According to strained cells' levels (r2SCAN, without spin-orbit coupling), ZnCd$_{2}$Se$_{2}$S [Cmc2$_{1}$, orthorhombic] has a deformation potential constant E$_{1}$ for electrons of 4.9 eV.